{"formula": "lithium silver aluminum sulfide Li3Ag2Al5S10", "sg": "I-4", "xc": "r2SCANh", "formation enthalpy [eV per atom]": -1.28}
{"formula": "strontium platinum carbide Sr3PtC2", "sg": "R-3m", "xc": "r²SCAN", "formation enthalpy [eV per atom]": 0.11}
{"formula": "lithium nickel cobalt oxide Li10Ni7Co3O20", "sg": "C2/m", "xc": "r2SCAN+U", "shear modulus μ [GPa]": 82, "Young's modulus [GPa]": 205}
{"formula": "nickel tin nitride Ni3SnN", "sg": "Pm-3m", "case": "double counting: fixed, bands: r2scan, kelvin: 600", "xc": "r2SCAN+DMFT at 600 K with a fixed double counting, paramagnetic", "band gap of the paramagnetic state from DMFT [eV]": 0.0, "DMFT mass enhancement 1/Z": 1.29, "Sommerfeld parameter γ per f.u. in dynamical mean-field theory (DMFT) [mJ/(mol K²)]": 11.4, "maximum persistent local magnetic moment along one axis in the paramagnetic state (DMFT) [μ_B]": 0.07, "largest instantaneous local magnetic moment along one axis from DMFT [μ_B]": 1.01}
{"formula": "BaV3(PO4)2F2", "sg": "C2", "xc": "r2SCAN+U", "maximum local moment m_max [μ_B]": 2.09, "magnetisation μ0M [T]": 0.00, "ferromagnetic stabilization energy relative to the lowest competing magnetic order [meV per magnetic atom]": -296.6}
{"formula": "Mg4Co6PdAs6", "sg": "Im-3m", "xc": "r2SCAN+rVV10", "maximum local moment m_max [μ_B]": 0.94, "magnetisation μ0M [T]": 0.04, "magnitude of the spin polarisation of the Fermi-level density of states [%]": 13, "ferromagnetic stabilization energy relative to the lowest competing magnetic order [meV per magnetic atom]": -20}
{"formula": "Sc10ZrO2N10", "sg": "C2/m", "xc": "r²SCAN", "magnetic moment per atom [μ_B/atom]": 0.00}
{"formula": "thallium gold hafnium oxide TlAuHfO5", "sg": "P1", "xc": "r²SCAN", "atomic volume [Å3/atom]": 14.1}
{"formula": "barium strontium zirconium oxide BaSrZrO4", "sg": "P-1", "xc": "r²SCAN", "ρ_calc [g/cm³]": 5.60, "E_compound − E_competing phases [meV/atom]": 31, "cohesive energy per atom [eV per atom]": 6.37}
{"formula": "PbMnGeO4", "sg": "Pnma", "xc": "r2SCAN+U+rVV10", "atomic volume [Å3/atom]": 13.7}
{"formula": "Mn3Si6O16", "sg": "P-1", "xc": "r2SCAN+U+rVV10", "atomic volume [Å3/atom]": 12.4}
{"formula": "In7Si2", "sg": "P21/c", "xc": "r²SCAN", "computed band-gap energy [eV]": 0.00}
{"formula": "BaSr6Ta4V2O21", "sg": "C2", "xc": "r²SCAN", "formation enthalpy [eV per atom]": -3.21}
{"formula": "ZnNi2ZrO5", "sg": "Cm", "xc": "r2SCAN+U", "atomic volume [Å3/atom]": 11.1}
{"formula": "11 Å tobermorite (Ca5Si6O17·5H2O)", "sg": "Cm", "xc": "r2SCAN+rVV10", "atomic volume [Å3/atom]": 10.7}
{"formula": "Co4Rh5Pt", "sg": "Amm2", "xc": "PBEsol", "bulk modulus B0 [GPa]": 253}